Simulation summary

AgCoF₃ in Imma, orthorhombic
functional: r²SCAN
density: 5.98 g cm⁻³
E_hull (compound itself excluded from the hull): 11 meV atom⁻¹
cohesive energy (E_coh): 3.86 eV/atom

La5Sn3I in P63/mcm
functional: GGA-PBE
density: 6.60 g cm⁻³
E_hull (compound itself excluded from the hull): -6 meV atom⁻¹
cohesive energy (E_coh): 4.42 eV/atom
DOS(EF): 0.75 per eV per atom

VCrH₂ in R3̄m, rhombohedral, spin-unpolarized
functional: r²SCAN
density: 6.17 g cm⁻³
cohesive energy (E_coh): 3.21 eV/atom
DOS(EF): 0.78 per eV per atom

Y(OH)₃ in R3c, rhombohedral
functional: GGA-PBE
density: 2.89 g cm⁻³
E_hull (compound itself excluded from the hull): 52 meV atom⁻¹
cohesive energy (E_coh): 4.82 eV/atom
measured: Y(OH)3 (hexagonal, P63/m): density 3.81 g/cm³

NiFe4Ti3O12 in P-1
functional: r2SCAN+U
density: 4.92 g cm⁻³
E_hull (compound itself excluded from the hull): 28 meV atom⁻¹

CaMn₂Bi₂ in P3̄m1, trigonal
functional: r²SCAN
density: 6.69 g cm⁻³
E_hull (compound itself excluded from the hull): -12 meV atom⁻¹
cohesive energy (E_coh): 3.04 eV/atom

TaCoGe in Pnma, orthorhombic
functional: r²SCAN
density: 12.56 g cm⁻³
E_hull (compound itself excluded from the hull): 111 meV atom⁻¹
cohesive energy (E_coh): 5.88 eV/atom
DOS(EF): 0.22 per eV per atom

Li₅Cu₂O₄(O₂)₂ in Amm2, orthorhombic
functional: GGA-PBE
density: 3.29 g cm⁻³
cohesive energy (E_coh): 3.80 eV/atom
DOS(EF): 0.28 per eV per atom

Be₇B₂Se₁₀ in C2, monoclinic
functional: r²SCAN
density: 4.45 g cm⁻³
E_hull (compound itself excluded from the hull): 46 meV atom⁻¹
cohesive energy (E_coh): 4.07 eV/atom

Na2PuF6 in P-3
functional: r²SCAN
density: 5.93 g cm⁻³
E_hull (compound itself excluded from the hull): -45 meV atom⁻¹
cohesive energy (E_coh): 4.74 eV/atom

TlMgPS₄ in C2/m, monoclinic
functional: r2SCAN+rVV10
density: 3.93 g cm⁻³
E_hull (compound itself excluded from the hull): 23 meV atom⁻¹
cohesive energy (E_coh): 3.63 eV/atom

Pd₂PtAg in P4/mmm, tetragonal
functional: r²SCAN
density: 13.81 g cm⁻³
DOS(EF): 1.015 per eV per atom

RbKO in F4̄3m, cubic
functional: r2SCAN+rVV10
density: 3.37 g cm⁻³
E_hull (compound itself excluded from the hull): 18 meV atom⁻¹
cohesive energy (E_coh): 2.69 eV/atom

Ba₈NiSi in P4/nmm, tetragonal
functional: r²SCAN
density: 3.69 g cm⁻³
cohesive energy (E_coh): 2.72 eV/atom
DOS(EF): 0.52 per eV per atom

Hf₂ZnSn₂ in Immm, orthorhombic
functional: r²SCAN
density: 10.45 g cm⁻³
E_hull (compound itself excluded from the hull): 162 meV atom⁻¹
cohesive energy (E_coh): 4.31 eV/atom
DOS(EF): 0.25 per eV per atom

TlPt₂S₃ in P3̄m1, trigonal
functional: r²SCAN
density: 8.56 g cm⁻³
E_hull (compound itself excluded from the hull): -38 meV atom⁻¹
cohesive energy (E_coh): 4.27 eV/atom

CsNaSnTe₅ in I4/mcm, tetragonal
functional: r²SCAN
density: 5.28 g cm⁻³
E_hull (compound itself excluded from the hull): 1 meV atom⁻¹
cohesive energy (E_coh): 2.65 eV/atom

La₇As₂Se₆ in Fm3̄m, cubic
functional: r²SCAN
density: 5.76 g cm⁻³
E_hull (compound itself excluded from the hull): 12 meV atom⁻¹
cohesive energy (E_coh): 5.42 eV/atom
DOS(EF): 0.36 per eV per atom

AgBiS₂ in R3̄m, rhombohedral
functional: GGA-PBE
density: 7.00 g cm⁻³
E_hull (compound itself excluded from the hull): 23 meV atom⁻¹
cohesive energy (E_coh): 3.03 eV/atom
measured: AgBiS2 (phase not stated): density 7.02 g/cm³ (300 K, X-ray density)

TcF₄ in Fdd2, orthorhombic
functional: r²SCAN
density: 4.33 g cm⁻³
E_hull (compound itself excluded from the hull): -153 meV atom⁻¹
cohesive energy (E_coh): 4.33 eV/atom

L12 ZrRh3 in Pm-3m
functional: r²SCAN
density: 10.95 g cm⁻³
E_hull (compound itself excluded from the hull): -113 meV atom⁻¹
cohesive energy (E_coh): 6.24 eV/atom
DOS(EF): 0.81 per eV per atom

LiSr₂NiO₄ in I4/mmm, tetragonal
functional: r2SCAN+U
density: 4.81 g cm⁻³
E_hull (compound itself excluded from the hull): 52 meV atom⁻¹

RbY₂SbSe₅ in Pm, monoclinic
functional: r2SCAN+rVV10
density: 4.74 g cm⁻³
E_hull (compound itself excluded from the hull): 27 meV atom⁻¹
cohesive energy (E_coh): 4.44 eV/atom

Cs2Fe2O3Se in P63mc
functional: r²SCAN
density: 4.41 g cm⁻³
cohesive energy (E_coh): 4.31 eV/atom

Mn₂IrIn in P4/mmm, tetragonal
functional: r²SCAN
density: 10.54 g cm⁻³
E_hull (compound itself excluded from the hull): 76 meV atom⁻¹
cohesive energy (E_coh): 4.25 eV/atom
DOS(EF): 0.39 per eV per atom

Ra₂YInO₅ in P2₁/m, monoclinic
functional: r²SCAN
density: 7.27 g cm⁻³
E_hull (compound itself excluded from the hull): 14 meV atom⁻¹
cohesive energy (E_coh): 5.39 eV/atom

ZrWCoB₆ in Pmma, orthorhombic
functional: r²SCAN
density: 8.44 g cm⁻³
E_hull (compound itself excluded from the hull): 77 meV atom⁻¹
cohesive energy (E_coh): 6.65 eV/atom
DOS(EF): 0.34 per eV per atom

Li₂RuTaO₆ in Pc, monoclinic
functional: r²SCAN
density: 6.45 g cm⁻³
E_hull (compound itself excluded from the hull): 15 meV atom⁻¹
cohesive energy (E_coh): 5.64 eV/atom

Sr₂CaWO₆ in R3m, rhombohedral
functional: r²SCAN
density: 5.81 g cm⁻³
cohesive energy (E_coh): 6.06 eV/atom

Cr₃FeB₂ in F222, orthorhombic
functional: r²SCAN
density: 7.02 g cm⁻³
E_hull (compound itself excluded from the hull): 88 meV atom⁻¹
cohesive energy (E_coh): 4.78 eV/atom
DOS(EF): 0.67 per eV per atom

Cs₂MgSn₂Sb₄ in Ibam, orthorhombic
functional: GGA-PBE
density: 4.46 g cm⁻³
E_hull (compound itself excluded from the hull): 31 meV atom⁻¹
cohesive energy (E_coh): 2.51 eV/atom

Na₃Ni₃PtO₈ in R3̄, rhombohedral
functional: r2SCAN+U
density: 5.79 g cm⁻³
E_hull (compound itself excluded from the hull): 13 meV atom⁻¹